First-principles data

When Bi$_{2}$AsS in #166 is calculated with HSE06 hybrid DFT, the density of states within about 0.2 eV of the Fermi energy is 0.395 states/eV per atom, the ⟨v$_{F}$⟩ is 9.496 10⁵ m/s, the elastic constant C$_{11}$ is 88.22 GPa, the elastic constant C$_{12}$ is 52.89 GPa, the elastic constant C$_{13}$ is 59.45 GPa and the elastic constant C$_{33}$ is 123.0 GPa. When B$_{7}$AlN$_{4}$P$_{4}$ in #156 is calculated with r²SCAN-L, the density of states within about 0.4 eV of the Fermi energy is 0.024 states/eV per atom.